1. monoclinic HfO2 [P2_1/c, no. 14], scandium replacing hafnium complexed with tungsten replacing hafnium, ground-state configuration in each charge state: HSE06 hybrid DFT (remark: the supercell may bias an open shell's anisotropy; not checked against measurements) change in formation energy per unit tensile biaxial strain in the (001) plane for charge state -1 with the Fermi level at the valence band maximum 7 meV/%, dE_f/dε (uniaxial stress ∥ [100], tensile ε > 0, q = -1, EF = E_VBM) -31 meV/%